Computed values

At the r²SCAN level, Ho5CuS4 (I4/m, #87) shows an atomic volume of 21.0 Å³/atom.